According to r2SCAN-D4//ωB97X-D3(BJ), the gas-phase dissociative electron attachment e⁻ + Sr(C5Me5)2 → Sr(C5Me5) + C5Me5⁻ (remark: not checked against measurements) has a thermochemical onset at 0 K of 1.97 eV.